We ran PBE+rVV10L on ScSbGe$_2$Se$_5$ (P3m1, trigonal) (remark: doubtful: the cell and its end members may not have kept one structure) and found that its energy of mixing from Sc2Ge2Se5 and Sb2Ge2Se5 in the P-3m1 structure is -5.364 meV/atom.